DFT results

crystal & symmetry & theory & remark & E$_{mix}$ (ref. AlInGaBAs$_{4}$ and AlInGaBSb$_{4}$, both Pm) [meV/atom] \\
\hline
AlInGaBSbAs$_{3}$ & Pm, monoclinic & LAK & doubtful: it includes the strain energy of another functional's geometry & -9.695 \\